Relaxed structures from a DFT study of these cases:
- tricarbonyl(trimethylenemethane)ruthenium adsorbed on a full inhibitor layer of 1,2-ethanedithiol (bound by ethanedithiol + NH2* → C2H5S2* + NH3; 3.4 per nm²) on amorphous Si3N4 with 4.3 NH2 and 4.3 NH per nm²
- the reaction [C2H5S2]* + Ru(tmm)(CO)3 → [C2H5S2]Ru(tmm)(CO)2* + CO (Ru(tmm)(CO)3 = tricarbonyl(trimethylenemethane)ruthenium) at a full inhibitor layer of 1,2-ethanedithiol (bound by ethanedithiol + NH2* → C2H5S2* + NH3; 3.4 per nm²) on amorphous Si3N4 with 4.3 NH2 and 4.3 NH per nm²
- the reaction N-H* + Ru(tmm)(CO)3 → N-Ru(CO)3(tmm·H)* (Ru(tmm)(CO)3 = tricarbonyl(trimethylenemethane)ruthenium) at a full inhibitor layer of 1,2-ethanedithiol (bound by ethanedithiol + NH2* → C2H5S2* + NH3; 3.4 per nm²) on amorphous Si3N4 with 4.3 NH2 and 4.3 NH per nm²
- the reaction Ru(tmm)(CO)3 → Ru(tmm)(CO)2* + CO (Ru(tmm)(CO)3 = tricarbonyl(trimethylenemethane)ruthenium) at a full inhibitor layer of 1,2-ethanedithiol (bound by ethanedithiol + NH2* → C2H5S2* + NH3; 3.4 per nm²) on amorphous Si3N4 with 4.3 NH2 and 4.3 NH per nm²
- tricarbonyl(trimethylenemethane)ruthenium adsorbed on a full inhibitor layer of 1,2-ethanedithiol (bound by ethanedithiol + NH2* → C2H5S2* + NH3; 3.4 per nm²), less one molecule per cell, on amorphous Si3N4 with 4.3 NH2 and 4.3 NH per nm²
- the reaction N-H* + Ru(tmm)(CO)3 → N-Ru(CO)3(tmm·H)* (Ru(tmm)(CO)3 = tricarbonyl(trimethylenemethane)ruthenium) at a full inhibitor layer of 1,2-ethanedithiol (bound by ethanedithiol + NH2* → C2H5S2* + NH3; 3.4 per nm²), less one molecule per cell, on amorphous Si3N4 with 4.3 NH2 and 4.3 NH per nm²
- the reaction [C2H5S2]* + Ru(tmm)(CO)3 → [C2H5S2]Ru(tmm)(CO)2* + CO (Ru(tmm)(CO)3 = tricarbonyl(trimethylenemethane)ruthenium) at a full inhibitor layer of 1,2-ethanedithiol (bound by ethanedithiol + NH2* → C2H5S2* + NH3; 3.4 per nm²), less one molecule per cell, on amorphous Si3N4 with 4.3 NH2 and 4.3 NH per nm²
- the reaction Ru(tmm)(CO)3 → Ru(tmm)(CO)2* + CO (Ru(tmm)(CO)3 = tricarbonyl(trimethylenemethane)ruthenium) at a full inhibitor layer of 1,2-ethanedithiol (bound by ethanedithiol + NH2* → C2H5S2* + NH3; 3.4 per nm²), less one molecule per cell, on amorphous Si3N4 with 4.3 NH2 and 4.3 NH per nm²

They can include metastable forms and reference structures, such as a clean host or a free molecule. Learned potentials proposed many of the starting structures, and made any amorphous part.

A slab (C6H37N43S6Si31), relaxed in r2SCAN+rVV10 with the first 39 atoms held:
123
Lattice="10.7284 0 0 0.5929 10.8538 0 0 0 25" pbc="T T F"
H 2.188 4.547 6
H 5.754 2.33 6.18
H 10.494 4.261 6.169
H 3.997 7.335 6.398
H 6.981 8.052 6.418
H 3.483 2.948 6.589
H 6.258 10.457 6.727
H 5.228 4.859 6.786
Si 1.007 4.577 6.898
H 1.956 8.568 7.009
H 10.335 1.802 7.179
N 3.734 6.919 7.282
Si 5.192 1.868 7.478
N 3.711 2.662 7.536
N 8.811 6.255 7.483
H 2.967 10.382 7.474
N 5.474 0.144 7.553
H 8.732 0.884 7.606
H 11.187 8.916 7.608
N 0.959 6.191 7.706
Si 7.428 7.49 7.714
N 8.138 0.096 7.828
Si 4.791 5.75 7.882
Si 2.231 7.385 7.867
N 10.335 8.554 8.019
N 1.193 3.546 8.275
Si 10.277 6.88 8.401
N 3.258 10.443 8.433
Si 10.619 2.415 8.501
N 6.178 6.616 8.522
Si 6.697 0.455 8.707
N 6.376 2.136 8.839
Si 2.889 3.427 8.774
Si 9.291 9.658 8.783
Si 8.696 4.95 8.914
N 7.897 8.588 8.904
N 9.094 3.269 8.985
N 3.942 4.813 9.137
N 2.371 7.853 9.543
Si 2.26 0.798 9.613
N 0.539 1.138 9.555
Si 3.485 9.26 9.634
Si 7.498 3.028 9.842
N 9.797 5.962 9.782
N 7.276 4.741 9.898
N 3.065 2.269 10.009
N 4.984 8.645 10.033
Si 6.644 8.918 10.041
Si 6.421 6.199 10.216
N 7.1 10.532 10.345
N 9.641 10.533 10.311
Si 3.922 5.09 10.825
N 3.423 10.563 10.802
Si 10.523 0.274 10.891
Si 1.967 7.062 11.101
N 7.033 7.589 11.1
N 5.006 6.284 11.233
N 2.294 5.333 11.274
Si 10.032 5.76 11.441
N 7.79 2.46 11.464
Si 8.425 10.342 11.512
Si 3.651 2.45 11.635
N 4.625 3.794 11.616
Si 4.708 7.937 11.634
N 0.961 9.692 11.603
N 11.106 7.063 11.727
N 10.512 4.122 11.807
N 3.039 7.986 12.137
N 4.739 1.267 12.242
Si 4.381 10.704 12.246
N 10.486 1.368 12.26
Si 9.43 2.771 12.284
N 8.96 8.855 12.345
Si 1.432 4.249 12.368
Si 10.64 8.577 12.415
H 5.113 4.004 12.485
N 8.745 6.04 12.533
Si 7.91 7.51 12.549
Si 6.456 1.77 12.558
N 2.21 2.704 12.609
N 5.27 9.272 12.631
Si 2.141 9.353 12.821
N 7.391 0.385 12.905
Si 1.256 1.369 13.245
H 8.495 5.282 13.155
N 2.943 10.821 13.296
H 5.333 9.141 13.639
H 7.846 10.655 13.72
N 6.201 2.895 13.82
N 9.056 3.207 13.918
N 0.882 8.766 13.86
H 6.994 3.401 14.19
S 1.243 5.193 14.312
H 9.826 3.693 14.376
S 6.806 7.487 14.407
H 8.761 2.448 14.522
H 5.5 2.711 14.523
H 4.254 5.601 14.513
H 1.042 7.979 14.478
H 9.84 7.103 14.827
H 2.887 3.545 14.9
H 8.004 5.52 15.219
S 0.668 1.637 15.292
C 2.58 4.494 15.335
H 3.034 1.133 15.432
C 3.755 5.439 15.471
C 7.898 6.554 15.551
C 9.252 7.202 15.737
H 2.103 9.856 15.69
H 3.459 6.415 15.859
H 9.17 8.262 15.972
C 2.189 1 16.107
H 2.127 4.289 16.308
H 7.328 6.537 16.48
C 2.632 10.387 16.48
S 5.036 4.725 16.557
S 4.223 9.513 16.623
H 2.356 1.623 16.987
S 10.252 6.363 17.009
H 2.055 10.263 17.396
H 4.29 4.698 17.675
H 4.713 10.196 17.672
H 9.597 6.871 18.068

A slab (C6H37N43S6Si31), relaxed in r2SCAN+rVV10 with the first 39 atoms held:
123
Lattice="10.7284 0 0 0.5929 10.8538 0 0 0 25" pbc="T T F"
H 2.188 4.547 6
H 5.754 2.33 6.18
H 10.494 4.261 6.169
H 3.997 7.335 6.398
H 6.981 8.052 6.418
H 3.483 2.948 6.589
H 6.258 10.457 6.727
H 5.228 4.859 6.786
Si 1.007 4.577 6.898
H 1.956 8.568 7.009
H 10.335 1.802 7.179
N 3.734 6.919 7.282
Si 5.192 1.868 7.478
N 3.711 2.662 7.536
N 8.811 6.255 7.483
H 2.967 10.382 7.474
N 5.474 0.144 7.553
H 8.732 0.884 7.606
H 11.187 8.916 7.608
N 0.959 6.191 7.706
Si 7.428 7.49 7.714
N 8.138 0.096 7.828
Si 4.791 5.75 7.882
Si 2.231 7.385 7.867
N 10.335 8.554 8.019
N 1.193 3.546 8.275
Si 10.277 6.88 8.401
N 3.258 10.443 8.433
Si 10.619 2.415 8.501
N 6.178 6.616 8.522
Si 6.697 0.455 8.707
N 6.376 2.136 8.839
Si 2.889 3.427 8.774
Si 9.291 9.658 8.783
Si 8.696 4.95 8.914
N 7.897 8.588 8.904
N 9.094 3.269 8.985
N 3.942 4.813 9.137
N 2.371 7.853 9.543
Si 2.258 0.798 9.614
N 0.539 1.149 9.569
Si 3.48 9.263 9.637
Si 7.498 3.027 9.843
N 9.8 5.951 9.781
N 7.276 4.74 9.899
N 3.079 2.261 9.995
N 4.981 8.649 10.038
Si 6.643 8.915 10.041
Si 6.419 6.198 10.217
N 7.101 10.53 10.344
N 9.645 10.541 10.315
Si 3.925 5.09 10.822
N 3.417 10.566 10.806
Si 10.528 0.278 10.909
Si 1.96 7.069 11.097
N 7.036 7.585 11.096
N 5.004 6.287 11.235
N 2.298 5.338 11.275
Si 10.028 5.763 11.446
N 7.789 2.457 11.468
Si 8.424 10.343 11.508
Si 3.665 2.446 11.613
N 4.645 3.789 11.594
Si 4.694 7.938 11.635
N 0.963 9.69 11.605
N 11.093 7.076 11.695
N 10.504 4.123 11.838
N 3.027 7.985 12.143
N 4.737 1.257 12.231
N 10.501 1.364 12.298
Si 9.427 2.762 12.301
N 8.948 8.858 12.342
Si 4.367 10.7 12.255
Si 1.434 4.249 12.352
Si 10.629 8.576 12.402
H 5.102 4.006 12.476
N 8.745 6.045 12.543
Si 7.904 7.512 12.55
Si 6.45 1.762 12.552
N 2.224 2.71 12.568
N 5.262 9.266 12.638
Si 2.125 9.348 12.844
N 7.392 0.384 12.907
H 8.5 5.28 13.161
Si 1.305 1.401 13.265
N 2.938 10.81 13.32
H 5.269 9.11 13.644
H 7.817 10.637 13.705
N 6.169 2.865 13.832
N 8.999 3.203 13.926
H 3.653 5.807 13.929
N 0.845 8.766 13.852
H 6.933 3.39 14.23
S 1.362 5.167 14.302
H 9.825 3.525 14.424
S 6.792 7.494 14.413
H 8.657 2.412 14.464
H 5.436 2.647 14.49
H 1.008 8.016 14.512
H 3.518 4.149 14.577
C 3.154 5.176 14.67
H 9.816 7.008 14.95
H 7.896 5.453 15.166
S 0.975 1.913 15.325
C 7.81 6.472 15.55
H 10.948 10.742 15.47
C 9.179 7.061 15.833
H 1.909 10.436 15.86
C 0.489 0.277 16.011
C 3.445 5.689 16.068
H 9.108 8.105 16.142
H 4.524 5.648 16.234
S 2.989 7.431 16.354
H 10.372 5.11 16.526
H 7.217 6.435 16.465
H 1.679 7.201 16.61
H 2.964 5.072 16.828
S 10.018 6.215 17.21
C 0.177 0.442 17.484
H 10.078 1.139 17.634
H 1.035 0.826 18.037
H 1.383 9.083 18.147
S 10.94 9.735 18.238

A slab (C13H43N43O3RuS6Si31), relaxed in r2SCAN+rVV10 with the first 39 atoms held:
140
Lattice="10.7284 0 0 0.5929 10.8538 0 0 0 27.5" pbc="T T F"
H 2.188 4.547 6
H 5.754 2.33 6.18
H 10.494 4.261 6.169
H 3.997 7.335 6.398
H 6.981 8.052 6.417
H 3.483 2.948 6.589
H 6.258 10.457 6.727
H 5.228 4.859 6.786
Si 1.007 4.577 6.898
H 1.956 8.568 7.009
H 10.335 1.802 7.178
N 3.734 6.919 7.282
Si 5.192 1.868 7.478
N 3.711 2.662 7.536
N 8.811 6.255 7.483
H 2.967 10.382 7.474
N 5.474 0.144 7.553
H 8.732 0.884 7.605
H 11.187 8.916 7.608
N 0.959 6.191 7.706
Si 7.428 7.49 7.714
N 8.138 0.096 7.828
Si 4.791 5.75 7.882
Si 2.231 7.385 7.867
N 10.335 8.554 8.019
N 1.193 3.546 8.275
Si 10.277 6.88 8.401
N 3.258 10.443 8.433
Si 10.619 2.415 8.501
N 6.178 6.616 8.522
Si 6.697 0.455 8.707
N 6.376 2.136 8.839
Si 2.889 3.427 8.774
Si 9.291 9.658 8.783
Si 8.696 4.95 8.914
N 7.897 8.588 8.904
N 9.094 3.269 8.985
N 3.942 4.813 9.137
N 2.371 7.853 9.543
Si 2.262 0.8 9.617
N 0.542 1.149 9.569
Si 3.482 9.264 9.639
Si 7.492 3.031 9.843
N 9.806 5.944 9.776
N 7.272 4.742 9.891
N 3.082 2.27 10.006
N 4.982 8.648 10.038
Si 6.644 8.915 10.044
Si 6.42 6.2 10.214
N 9.647 10.528 10.318
N 7.102 10.53 10.351
Si 3.923 5.095 10.815
N 3.425 10.57 10.806
Si 10.527 0.28 10.912
Si 1.963 7.072 11.096
N 7.039 7.582 11.091
N 5.003 6.286 11.232
N 2.305 5.341 11.281
Si 10.042 5.758 11.439
N 7.765 2.476 11.474
Si 8.427 10.327 11.514
Si 3.662 2.451 11.629
N 4.659 3.796 11.612
Si 4.694 7.94 11.637
N 0.961 9.697 11.619
N 11.095 7.082 11.679
N 10.525 4.125 11.847
N 3.028 7.988 12.139
N 4.738 1.26 12.241
N 10.498 1.374 12.29
Si 9.426 2.774 12.302
Si 4.361 10.697 12.264
Si 1.445 4.267 12.383
Si 10.622 8.573 12.396
N 8.936 8.846 12.36
H 5.036 4.134 12.487
N 8.752 6.029 12.521
Si 6.453 1.736 12.56
N 2.239 2.724 12.598
Si 7.897 7.484 12.55
N 5.264 9.266 12.643
N 7.419 0.388 12.899
Si 2.121 9.339 12.86
H 8.553 5.275 13.17
Si 1.294 1.408 13.271
N 2.927 10.813 13.318
H 5.29 9.1 13.647
H 3.697 5.78 13.842
H 7.978 10.725 13.766
N 8.956 3.245 13.896
N 0.833 8.741 13.851
N 6.184 2.717 14.021
H 5.21 2.985 14.103
H 6.771 3.546 14.072
S 1.39 5.249 14.307
H 8.485 2.523 14.436
S 6.713 7.309 14.356
H 9.773 3.495 14.451
H 1 7.943 14.452
C 3.183 5.301 14.679
H 3.525 4.264 14.786
H 9.734 7.189 14.928
H 8.02 5.4 15.149
H 6.739 10.177 15.094
H 3.963 0.509 15.347
S 0.923 1.959 15.291
H 0.916 10.451 15.4
C 7.813 6.405 15.524
H 9.674 0.642 15.751
C 9.096 7.157 15.811
C 10.742 0.496 15.933
C 3.503 6.038 15.969
S 3.195 7.83 15.989
C 7.057 10.607 16.037
H 4.575 5.951 16.147
H 8.887 8.184 16.115
C 4.319 0.852 16.313
Ru 6.276 1.999 16.265
H 7.208 6.317 16.427
H 1.906 7.755 16.38
H 7.966 10.201 16.469
H 10.403 5.303 16.576
C 8.017 2.507 16.737
H 2.998 5.59 16.824
C 5.443 0.22 16.917
H 3.567 1.306 16.947
C 5.637 3.554 17.09
O 9.013 2.845 17.215
S 10.032 6.439 17.196
C 0.295 0.376 17.419
H 1.335 0.102 17.602
H 11.065 8.914 17.724
O 5.294 4.373 17.828
H 0.101 1.32 17.93
C 5.948 0.877 18.09
C 5.925 7.901 18.12
S 10.52 10.031 18.239
H 6.857 0.497 18.541
H 5.245 1.342 18.77
O 5.587 8.439 19.05

A slab (C12H43N43O2RuS6Si31), relaxed in r2SCAN+rVV10 with the first 39 atoms held:
138
Lattice="10.7284 0 0 0.5929 10.8538 0 0 0 27.5" pbc="T T F"
H 2.188 4.547 6
H 5.754 2.33 6.18
H 10.494 4.261 6.169
H 3.997 7.335 6.398
H 6.981 8.052 6.417
H 3.483 2.948 6.589
H 6.258 10.457 6.727
H 5.228 4.859 6.786
Si 1.007 4.577 6.898
H 1.956 8.568 7.009
H 10.335 1.802 7.178
N 3.734 6.919 7.282
Si 5.192 1.868 7.478
N 3.711 2.662 7.536
N 8.811 6.255 7.483
H 2.967 10.382 7.474
N 5.474 0.144 7.553
H 8.732 0.884 7.605
H 11.187 8.916 7.608
N 0.959 6.191 7.706
Si 7.428 7.49 7.714
N 8.138 0.096 7.828
Si 4.791 5.75 7.882
Si 2.231 7.385 7.867
N 10.335 8.554 8.019
N 1.193 3.546 8.275
Si 10.277 6.88 8.401
N 3.258 10.443 8.433
Si 10.619 2.415 8.501
N 6.178 6.616 8.522
Si 6.697 0.455 8.707
N 6.376 2.136 8.839
Si 2.889 3.427 8.774
Si 9.291 9.658 8.783
Si 8.696 4.95 8.914
N 7.897 8.588 8.904
N 9.094 3.269 8.985
N 3.942 4.813 9.137
N 2.371 7.853 9.543
Si 2.262 0.8 9.617
N 0.542 1.149 9.569
Si 3.481 9.264 9.639
Si 7.492 3.031 9.844
N 9.805 5.945 9.777
N 7.272 4.742 9.891
N 3.083 2.27 10.005
N 4.982 8.647 10.037
Si 6.644 8.915 10.044
Si 6.42 6.2 10.214
N 9.647 10.528 10.318
N 7.102 10.53 10.35
Si 3.923 5.096 10.815
N 3.425 10.57 10.806
Si 10.527 0.28 10.912
Si 1.962 7.072 11.096
N 7.039 7.582 11.092
N 5.003 6.287 11.233
N 2.304 5.341 11.279
Si 10.04 5.758 11.441
N 7.765 2.476 11.474
Si 8.427 10.326 11.513
Si 3.663 2.451 11.628
N 4.659 3.796 11.612
Si 4.692 7.941 11.636
N 0.962 9.697 11.617
N 11.094 7.082 11.681
N 10.524 4.125 11.845
N 3.026 7.988 12.139
N 4.738 1.26 12.239
N 10.497 1.374 12.291
Si 9.425 2.774 12.303
Si 4.361 10.698 12.263
Si 1.444 4.267 12.38
Si 10.624 8.574 12.397
N 8.937 8.845 12.358
H 5.035 4.131 12.488
N 8.75 6.028 12.523
Si 7.898 7.485 12.55
Si 6.453 1.735 12.56
N 2.238 2.724 12.594
N 5.263 9.267 12.64
N 7.419 0.386 12.897
Si 2.122 9.34 12.861
H 8.55 5.276 13.175
Si 1.295 1.409 13.271
N 2.928 10.814 13.317
H 5.293 9.103 13.645
H 3.693 5.782 13.827
H 7.984 10.729 13.767
N 8.956 3.249 13.895
N 0.832 8.748 13.852
N 6.188 2.709 14.022
H 5.213 2.972 14.114
H 6.774 3.538 14.079
S 1.39 5.246 14.302
H 8.488 2.528 14.44
H 9.773 3.504 14.448
S 6.719 7.33 14.359
H 0.994 7.962 14.467
C 3.184 5.297 14.665
H 3.527 4.26 14.763
H 9.767 7.068 14.852
H 6.775 10.165 15.103
H 3.99 0.48 15.345
S 0.933 1.968 15.29
H 7.961 5.428 15.26
H 0.972 10.452 15.438
C 7.821 6.47 15.561
C 9.156 7.162 15.749
H 9.705 0.621 15.756
C 0.045 0.5 15.95
C 3.512 6.027 15.956
S 3.211 7.821 15.985
H 9.025 8.224 15.964
C 7.087 10.597 16.048
H 4.583 5.932 16.126
C 4.34 0.828 16.313
Ru 6.289 1.987 16.271
H 1.921 7.744 16.373
H 7.246 6.478 16.488
H 7.995 10.194 16.484
H 10.387 5.307 16.625
C 8.027 2.517 16.731
H 3.01 5.577 16.812
C 5.464 0.201 16.923
H 3.582 1.278 16.941
C 5.644 3.543 17.09
O 9.022 2.876 17.198
S 10.086 6.503 17.165
C 0.314 0.416 17.442
H 1.36 0.177 17.64
O 5.302 4.371 17.818
H 11.172 8.945 17.794
H 0.085 1.361 17.933
C 5.96 0.867 18.095
S 10.568 10.049 18.267
H 6.869 0.497 18.553
H 5.25 1.331 18.77

A slab (C6H37N43S6Si31), relaxed in r2SCAN+rVV10 with the first 39 atoms held:
123
Lattice="10.7284 0 0 0.5929 10.8538 0 0 0 25" pbc="T T F"
H 2.188 4.547 6
H 5.754 2.33 6.18
H 10.494 4.261 6.169
H 3.997 7.335 6.398
H 6.981 8.052 6.418
H 3.483 2.948 6.589
H 6.258 10.457 6.727
H 5.228 4.859 6.786
Si 1.007 4.577 6.898
H 1.956 8.568 7.009
H 10.335 1.802 7.179
N 3.734 6.919 7.282
Si 5.192 1.868 7.478
N 3.711 2.662 7.536
N 8.811 6.255 7.483
H 2.967 10.382 7.474
N 5.474 0.144 7.553
H 8.732 0.884 7.606
H 11.187 8.916 7.608
N 0.959 6.191 7.706
Si 7.428 7.49 7.714
N 8.138 0.096 7.828
Si 4.791 5.75 7.882
Si 2.231 7.385 7.867
N 10.335 8.554 8.019
N 1.193 3.546 8.275
Si 10.277 6.88 8.401
N 3.258 10.443 8.433
Si 10.619 2.415 8.501
N 6.178 6.616 8.522
Si 6.697 0.455 8.707
N 6.376 2.136 8.839
Si 2.889 3.427 8.774
Si 9.291 9.658 8.783
Si 8.696 4.95 8.914
N 7.897 8.588 8.904
N 9.094 3.269 8.985
N 3.942 4.813 9.137
N 2.371 7.853 9.543
Si 2.262 0.797 9.614
N 0.541 1.14 9.555
Si 3.486 9.26 9.629
Si 7.497 3.029 9.843
N 9.8 5.953 9.781
N 7.275 4.742 9.895
N 3.07 2.267 10.007
N 4.982 8.63 10.007
Si 6.639 8.922 10.039
Si 6.423 6.199 10.216
N 7.099 10.535 10.341
N 9.641 10.534 10.312
Si 3.925 5.087 10.826
N 3.431 10.561 10.8
Si 10.523 0.28 10.892
Si 1.966 7.067 11.096
N 7.032 7.594 11.104
N 5.01 6.282 11.24
N 2.3 5.339 11.286
Si 10.037 5.767 11.444
N 7.786 2.473 11.47
Si 8.421 10.353 11.51
Si 3.643 2.449 11.636
N 4.627 3.789 11.617
Si 4.704 7.939 11.617
N 0.968 9.707 11.616
N 11.099 7.085 11.689
N 10.513 4.137 11.848
N 3.038 7.99 12.134
Si 4.376 10.706 12.25
N 4.732 1.27 12.253
N 10.48 1.376 12.255
Si 9.429 2.778 12.297
Si 1.436 4.258 12.385
Si 10.643 8.582 12.404
N 8.962 8.874 12.35
H 5.08 3.999 12.506
N 8.745 6.052 12.527
Si 7.923 7.526 12.54
Si 6.447 1.787 12.557
N 2.202 2.699 12.602
N 5.271 9.278 12.588
Si 2.136 9.348 12.843
N 7.371 0.392 12.9
Si 1.251 1.367 13.249
H 8.533 5.332 13.207
N 2.943 10.818 13.302
H 5.684 9.176 13.508
H 7.828 10.68 13.726
N 6.199 2.909 13.829
N 9.056 3.196 13.936
H 3.697 5.749 13.879
N 0.867 8.74 13.86
H 7.01 3.432 14.139
S 1.388 5.202 14.325
H 9.831 3.644 14.416
H 1.053 7.926 14.438
H 8.734 2.435 14.524
S 6.925 7.515 14.468
H 5.669 2.557 14.618
H 3.53 4.142 14.616
C 3.188 5.18 14.662
H 3.455 1.767 14.893
H 9.268 7.136 15.024
H 9.04 9.636 15.083
S 0.606 1.554 15.287
H 4.223 7.922 15.355
C 8.431 7.608 15.543
H 5.205 10.413 15.741
H 2.7 10.602 15.793
C 3.308 1.535 15.948
C 8.765 9.033 15.949
C 3.525 5.759 16.023
C 2.014 0.77 16.156
H 4.575 5.559 16.247
S 3.242 7.549 16.199
H 11.11 9.129 16.172
H 8.202 6.999 16.417
H 7.914 9.499 16.448
S 4.775 0.627 16.546
H 3.3 2.475 16.502
H 2.919 5.299 16.806
S 10.157 9.085 17.122
H 1.732 0.744 17.209

A slab (C13H43N43O3RuS6Si31), relaxed in r2SCAN+rVV10 with the first 39 atoms held:
140
Lattice="10.7284 0 0 0.5929 10.8538 0 0 0 27.5" pbc="T T F"
H 2.188 4.547 6
H 5.754 2.33 6.18
H 10.494 4.261 6.169
H 3.997 7.335 6.398
H 6.981 8.052 6.417
H 3.483 2.948 6.589
H 6.258 10.457 6.727
H 5.228 4.859 6.786
Si 1.007 4.577 6.898
H 1.956 8.568 7.009
H 10.335 1.802 7.178
N 3.734 6.919 7.282
Si 5.192 1.868 7.478
N 3.711 2.662 7.536
N 8.811 6.255 7.483
H 2.967 10.382 7.474
N 5.474 0.144 7.553
H 8.732 0.884 7.605
H 11.187 8.916 7.608
N 0.959 6.191 7.706
Si 7.428 7.49 7.714
N 8.138 0.096 7.828
Si 4.791 5.75 7.882
Si 2.231 7.385 7.867
N 10.335 8.554 8.019
N 1.193 3.546 8.275
Si 10.277 6.88 8.401
N 3.258 10.443 8.433
Si 10.619 2.415 8.501
N 6.178 6.616 8.522
Si 6.697 0.455 8.707
N 6.376 2.136 8.839
Si 2.889 3.427 8.774
Si 9.291 9.658 8.783
Si 8.696 4.95 8.914
N 7.897 8.588 8.904
N 9.094 3.269 8.985
N 3.942 4.813 9.137
N 2.371 7.853 9.543
Si 2.27 0.805 9.617
N 0.555 1.167 9.579
Si 3.475 9.263 9.636
N 9.792 5.963 9.775
Si 7.489 3.018 9.872
N 7.276 4.737 9.904
N 3.094 2.273 10.007
N 4.975 8.64 10.02
Si 6.633 8.919 10.028
Si 6.423 6.194 10.216
N 7.1 10.527 10.323
N 9.657 10.582 10.293
Si 3.936 5.08 10.825
N 3.423 10.567 10.806
Si 10.53 0.314 10.918
Si 1.979 7.058 11.094
N 7.013 7.594 11.099
N 5.009 6.279 11.243
N 2.319 5.331 11.292
Si 10.04 5.761 11.43
N 7.754 2.452 11.516
Si 8.435 10.349 11.461
Si 3.671 2.447 11.634
N 4.669 3.789 11.634
Si 4.701 7.939 11.62
N 0.974 9.719 11.597
N 0.388 7.07 11.678
N 10.518 4.117 11.779
N 3.035 7.99 12.133
N 4.732 1.252 12.233
N 8.991 8.854 12.246
N 10.486 1.394 12.319
Si 9.399 2.802 12.32
Si 1.421 4.243 12.344
Si 4.362 10.703 12.256
Si 10.657 8.578 12.36
H 5.096 4.095 12.499
N 8.747 6.048 12.512
Si 7.949 7.53 12.501
N 2.227 2.717 12.584
N 5.259 9.269 12.616
Si 6.443 1.699 12.678
Si 2.129 9.352 12.836
N 7.371 0.295 12.889
H 8.593 5.301 13.192
Si 1.291 1.404 13.275
N 2.926 10.822 13.32
H 5.389 9.13 13.611
H 7.713 10.459 13.587
N 0.852 8.744 13.836
N 8.928 3.356 13.865
N 6.269 2.491 14.195
H 7.997 3.111 14.21
H 5.335 2.881 14.28
S 1.189 5.156 14.292
H 3.597 5.265 14.256
H 1.03 7.929 14.414
S 7.083 7.73 14.479
H 9.635 3.366 14.59
H 9.434 8.054 14.854
C 2.854 4.956 14.998
H 2.983 3.89 15.218
S 0.922 1.934 15.34
H 5.496 4.791 15.303
H 7.256 4.911 15.273
H 8.965 6.414 15.327
C 8.675 7.465 15.371
O 9.688 10.756 15.397
C 8.167 0.551 15.525
H 4.553 7.396 15.461
O 5.038 10.33 15.51
C 5.263 0.261 15.667
H 2.363 10.551 15.705
C 6.389 4.826 15.922
S 3.327 7.545 16.001
Ru 6.604 1.511 16.129
C 1.322 0.454 16.347
C 3 5.776 16.273
H 6.327 5.736 16.529
H 8.635 3.68 16.739
H 10.823 8.709 16.746
H 0.4 0.062 16.774
C 8.575 7.945 16.804
H 4.388 3.296 16.857
C 6.499 3.679 16.868
H 3.8 5.38 16.897
H 2.079 5.743 16.86
H 8.168 8.955 16.851
H 3.202 1.273 17.003
C 7.777 3.211 17.208
C 5.334 2.978 17.279
C 2.277 0.897 17.44
H 7.93 7.303 17.406
S 10.201 7.899 17.623
C 6.795 0.638 17.791
H 3.605 9.5 17.784
H 1.841 1.71 18.025
H 7.974 2.75 18.167
H 5.259 2.559 18.276
S 3.232 10.452 18.661
O 6.888 0.073 18.78
